Calculated properties

BEEF-vdW run on Co₃Mn (R3̄m) (remark: doubtful: it includes the strain energy of another functional's geometry) finished: ΔE_f = 0.1 eV atom⁻¹
DFT-PBEsol run on GaAl5P5As (P3m1) finished: ΔE_f = -0.5 eV atom⁻¹
mBEEF run on Al2Se3S2 (Cm) (remark: doubtful: it includes the strain energy of another functional's geometry) finished: ΔE_f = -0.6 eV atom⁻¹
LAK run on SbInO3 (Pnma) (remark: doubtful: it includes the strain energy of another functional's geometry) finished: ΔE_f = -1.7 eV atom⁻¹
TM run on GeZrTi₂O₈ (P422) (remark: doubtful: it includes the strain energy of another functional's geometry) finished: ΔE_f = -2.7 eV atom⁻¹
DFT (r2SCAN) run on Pb4SnSTe4 (I4/mmm) finished: ΔE_f = -0.4 eV atom⁻¹
MACE-MPA-0 (machine-learned potential) run on Zr5Au3 (P4/mmm) finished: ΔE_f = -0.4 eV atom⁻¹
rVV10 run on C₁₄H₁₂Ag₂F₆N₄S₄ (P1̄) finished: ΔE_f = -0.4 eV atom⁻¹
TM run on AgNi (Pmma), ferromagnetic configuration (remark: doubtful: it includes the strain energy of another functional's geometry) finished: ΔE_f = 0.3 eV atom⁻¹
rSCAN run on NaBaVF6 (P312) (remark: doubtful: it includes the strain energy of another functional's geometry) finished: ΔE_f = -3.5 eV atom⁻¹
MACE-MPA-0 (machine-learned potential) run on Au₂Ca₂AsSb (P3m1) finished: ΔE_f = -0.8 eV atom⁻¹
DFT (LDA) run on HgSn₂PbS₄ (P2/m) (remark: doubtful: it includes the strain energy of another functional's geometry) finished: ΔE_f = -0.4 eV atom⁻¹
AM05 run on ZnCd₂Te₃ (Immm) (remark: doubtful: it includes the strain energy of another functional's geometry) finished: ΔE_f = -0.2 eV atom⁻¹
MACE-MPA-0 (machine-learned potential) run on Ni7GeAs2 (I4/mmm) finished: ΔE_f = -0.2 eV atom⁻¹
RPA@r2SCAN run on GaScB₂O₆ (R3̄) finished: ΔE_f = -2.8 eV atom⁻¹
optB88-vdW run on SnIn₄Ni₃ (P4mm) finished: ΔE_f = 0.0 eV atom⁻¹